Simulation summary

low-density amorphous structure of InGaZnO4 at 5.24 grams per cubic centimetre, Zn atom (bonded to 4 O; 3.53 Å from the defect) at an O vacancy holding two H (charge 0; as two H on metals; the missing O was bonded to 2 In and 2 Zn; nearest metals In at 1.9 Å, In at 2.2 Å, Zn at 2.3 Å, Zn at 2.3 Å and Ga at 3.4 Å) by HSE06 on r2SCAN geometries (remark: such values missed their lab check; a learned potential made the glass) -> electric quadrupole interaction constant C_Q(⁶⁷Zn) -39.9 MHz
gas-phase conversion of IrCl3 to Ir(SiH3)Cl2 via silylation by SiH4 with release of HCl by ωB97M-V//ωB97X-D3(BJ) -> Eckart tunnelling correction κ for the highest-energy TS at 100 °C 1, Eckart tunnelling correction κ for the highest-energy TS at 200 °C 1, Eckart tunnelling correction κ for the highest-energy TS at 300 °C 1, Eckart tunnelling correction κ for the highest-energy TS at 400 °C 1
gaseous LaCl3(C2H4) by PBE0-D3(BJ) -> molecular dipole moment 2.57 D, HOMO eigenvalue -8.64 eV, computed HOMO-LUMO separation 6.17 eV, zero point energy 144.6 kJ/mol, standard molar entropy at 298 K 465 J/(mol K), harmonic IR peak position of the most intense band 317 cm^-1
interstitial carbon close to the interface of SiO2 with the (11-20) face of 4H-SiC, 0.9 Å into the amorphous SiO2 from interface 1, bonded to 1 C + 2 Si at charge +2, bonded to 1 C + 2 Si at charge -2 by TASK (remark: one site in one model; one charge is only metastable; its depth differs with its charge; the same calculation in HSE06 missed its lab check) -> ε(+2/+1) − E_VBM, 4H-SiC -0.01 eV
Gd-Ta co-doped m-HfO2 (P21/c), 3.12 cat% Gd and 3.12 cat% Ta, stress-free, one quasi-random Hf30GdTaO64 cell by r2SCAN+rVV10 -> average QTAIM atomic charge of Gd 2.19 e, average QTAIM atomic charge of Hf 2.72 e, average QTAIM atomic charge of Ta 3.04 e, average QTAIM atomic charge of O -1.36 e
layered hexagonal GaN doped with 16.7 cat% La, held flat, clamped to the wurtzite phase's (0001) plane at +2% biaxial strain, one quasi-random Ga40La8N48 cell by DFT-LDA (remark: not checked against measurements) -> ΔE relative to the wurtzite film 387.0 meV per formula unit
diamond-cubic Ge [Fd-3m], Br on Ge's site, charge +1, no free-carrier scattering, 1e20 defects/cm³ by r2SCAN + T-matrix and Boltzmann transport (remark: this method missed its lab check on dopants that give free carriers; rough, as its electronic state depends on the k-points; rough, as an atom is too loosely held to be harmonic) -> mean defect-induced phonon scattering rate at 0.5 THz 0.17 ns⁻¹, mean defect-induced phonon scattering rate at 1 THz 4.4 ns⁻¹, mean defect-induced phonon scattering rate at 1.5 THz 110 ns⁻¹, mean defect-induced phonon scattering rate at 2 THz 97 ns⁻¹, mean defect-induced phonon scattering rate at 3 THz 90 ns⁻¹, mean defect-induced phonon scattering rate at 4 THz 76 ns⁻¹
reaction MoH2Cp2* → MoHCp2* + H* on Mo(110) precovered with 4.6 NH per nm², 1.75 nm² cell by r2SCAN+rVV10//rev-vdW-DF2 (remark: the same calculation in rev-vdW-DF2 missed its lab check on clean surfaces' barriers; the clean surface's value is doubtful) -> ETS(covered) − ETS(clean), both relative to the gas phase 0.62 eV
Si adatom on fcc Al(111), one per surface cell, 111 Å² surface cell by r2SCAN + Boltzmann transport (remark: this method missed its lab check) -> drift-momentum loss fraction 1 − p on electron scattering (specular = 0) 0.621, Δρ·d per surface, thick-film limit 5.88 μΩ cm nm, per-defect diffuse scattering cross section 16.0 Å², rise in ρd above the clean-surface value, normalised to one defect per nm² 1.51 μΩ cm nm
Ni2CaGe2 [I4/mmm, No. 139], (111) top surface, current along [1-10], single crystal with fully diffuse surfaces by r2SCAN + a Boltzmann size-effect model (remark: not checked against measurements; its bulk resistivity comes from a calculation that missed its lab check) -> ρ_film (5 nm, 295 K) 27.8 μΩ cm, ρ_film (10 nm, 295 K) 23.5 μΩ cm, ρ_film (20 nm, 295 K) 21.3 μΩ cm
antipolar orthorhombic (Pbca) HfO2 doped with 6.25 cat.% Al, charge-compensated by oxygen vacancies on 1.56% of the O sites, clamped to the polar phase's (001) plane at 0% biaxial strain, in its own lowest orientation, one quasi-random Hf30Al2O63 cell by DFT (PBEsol) (remark: not checked against measurements) -> short lattice constant of the pseudocubic cell 4.977 angstrom, second-longest pseudocubic lattice parameter 4.998 angstrom, maximum pseudocubic lattice parameter 5.219 angstrom
two-atom system of uncharged Be and La in free space, lowest electronic state found, head-on collision, by centre-of-mass energy by scalar-relativistic MP2 (remark: not checked against measurements) -> r_min(E = 1 eV) 2.007 angstrom, r_min(E = 10 eV) 1.427 angstrom, r_min(E = 30 eV) 1.150 angstrom, r_min(E = 100 eV) 0.841 angstrom, r_min(E = 1000 eV) 0.3839 angstrom, r_min(E = 3000 eV) 0.239 angstrom